Simulation summary

| formula | space group | system | theory | result |
|---|---|---|---|---|
| Ag2MgGeSe4 | I-4 | at 300 K | r2SCAN+rVV10 | lattice heat conductivity 0.42 W m⁻¹ K⁻¹; κ_lat without phonon-isotope scattering 0.42 W m⁻¹ K⁻¹; lattice thermal conductivity at a crystallite size of 100 nm 0.39 W m⁻¹ K⁻¹; lattice thermal diffusivity αL 0.27 mm²/s; isochoric heat capacity Cv 1.54 MJ/(m³ K); heat-capacity-weighted anharmonic linewidth (% of frequency) 7.7 |
| ecandrewsite (zinc metatitanate) | - | at 300 K | DFT-r2SCAN | lattice contribution to the thermal conductivity parallel to a 6.5 W m⁻¹ K⁻¹; κL along b 6.5 W m⁻¹ K⁻¹; κL,c 5.3 W m⁻¹ K⁻¹ |
| LaAg2O4 | C2/c | at 300 K | DFT-r2SCAN | lattice heat conductivity 11 W m⁻¹ K⁻¹; κ_lat without phonon-isotope scattering 11 W m⁻¹ K⁻¹; lattice thermal conductivity at a crystallite size of 100 nm 6.3 W m⁻¹ K⁻¹; lattice thermal diffusivity αL 4.2 mm²/s; isochoric heat capacity Cv 2.51 MJ/(m³ K); heat-capacity-weighted anharmonic linewidth (% of frequency) 1.3 |
| Al5CuTe8 | No. 5 | at 300 K | r2SCAN+rVV10 | lattice heat conductivity 5.4 W m⁻¹ K⁻¹; κ_lat without phonon-isotope scattering 5.6 W m⁻¹ K⁻¹; lattice thermal conductivity at a crystallite size of 100 nm 2.8 W m⁻¹ K⁻¹; lattice thermal diffusivity αL 4.3 mm²/s; isochoric heat capacity Cv 1.28 MJ/(m³ K); heat-capacity-weighted anharmonic linewidth (% of frequency) 0.82 |
| Bi2MnTiO6 | R3 | at 300 K | r2SCAN+U | lattice contribution to the thermal conductivity parallel to a 2.4 W m⁻¹ K⁻¹; κL along b 2.4 W m⁻¹ K⁻¹; κL,c 2.0 W m⁻¹ K⁻¹ |
| AlGaBiSe4 | No. 126 | at 300 K | r2SCAN+rVV10 | lattice heat conductivity 3.1 W m⁻¹ K⁻¹; κ_lat without phonon-isotope scattering 3.2 W m⁻¹ K⁻¹; lattice thermal conductivity at a crystallite size of 100 nm 1.8 W m⁻¹ K⁻¹; lattice thermal diffusivity αL 2.2 mm²/s; isochoric heat capacity Cv 1.44 MJ/(m³ K); heat-capacity-weighted anharmonic linewidth (% of frequency) 1.1 |
| beta-CrPO4 | Cmcm | at 600 K | r2SCAN+U | lattice contribution to the thermal conductivity parallel to a 18 W m⁻¹ K⁻¹; κL along b 13 W m⁻¹ K⁻¹; κL,c 13 W m⁻¹ K⁻¹ |
| Rh2Se3O9 | No. 176 | at 300 K | DFT-r2SCAN | lattice contribution to the thermal conductivity parallel to a 4.2 W m⁻¹ K⁻¹; κL along b 4.2 W m⁻¹ K⁻¹; κL,c 12 W m⁻¹ K⁻¹ |
| Ag2BeSnSe4 | I-42m | at 300 K | r2SCAN+rVV10 | lattice heat conductivity 0.91 W m⁻¹ K⁻¹; κ_lat without phonon-isotope scattering 0.92 W m⁻¹ K⁻¹; lattice thermal conductivity at a crystallite size of 100 nm 0.77 W m⁻¹ K⁻¹; lattice thermal diffusivity αL 0.57 mm²/s; isochoric heat capacity Cv 1.60 MJ/(m³ K); heat-capacity-weighted anharmonic linewidth (% of frequency) 5.9 |
| In3Ru | No. 136 | at 600 K | DFT-r2SCAN | lattice heat conductivity 1.9 W m⁻¹ K⁻¹; κ_lat without phonon-isotope scattering 1.9 W m⁻¹ K⁻¹; lattice thermal conductivity at a crystallite size of 100 nm 1.4 W m⁻¹ K⁻¹; lattice thermal diffusivity αL 1.1 mm²/s; isochoric heat capacity Cv 1.82 MJ/(m³ K); heat-capacity-weighted anharmonic linewidth (% of frequency) 2.6 |
| trivanadium tetrasulfide | No. 176 | at 600 K | DFT-r2SCAN | lattice heat conductivity 2.6 W m⁻¹ K⁻¹; κ_lat without phonon-isotope scattering 2.6 W m⁻¹ K⁻¹; lattice thermal conductivity at a crystallite size of 100 nm 2.1 W m⁻¹ K⁻¹; lattice thermal diffusivity αL 1.2 mm²/s; isochoric heat capacity Cv 2.18 MJ/(m³ K); heat-capacity-weighted anharmonic linewidth (% of frequency) 2.8 |
| Ca4AsPO | No. 107 | at 300 K | DFT-r2SCAN | lattice contribution to the thermal conductivity parallel to a 2.3 W m⁻¹ K⁻¹; κL along b 2.3 W m⁻¹ K⁻¹; κL,c 1.6 W m⁻¹ K⁻¹ |